Within r2SCAN meta-GGA, cubic Ti3Ta [Fm-3m, No. 225] is found to have a calculated bandgap of 0.00 eV. In experiments on Ti3Ta (phase not stated), the band gap is 0 eV (a metal, no gap).
Within r2SCAN meta-GGA, orthorhombic Er2Al (101) [Pnma, No. 62] is found to have a γ_surf of 1.25 J/m2.
Interstitial C (C_i) in trigonal Cd5TeSe4 [P3m1, No. 156] was studied in r2SCAN+rVV10, against HSE06's band edges, where its donor ionisation energy (EC − ED) equals 0.28 eV, its defect acceptor level above the valence band edge equals 0.57 eV and its depth of the defect's deepest level from the nearer band edge equals 0.28 eV.
orthorhombic Ba2GaGe [Amm2, No. 38] was studied in r2SCAN+rVV10 (remark: the magnetic order is undecided), where its maximum on-site magnetic moment equals 0.10 μB, its μ0M equals 0.05 T and its spin polarization ratio at the Fermi energy (absolute value) equals 14 %.